DFT-PBEsol gives Au₄In₃Sb₃ (No. 156) a mean density of states in a window of roughly ±0.4 eV centred on E_F of 0.397 states/eV per atom.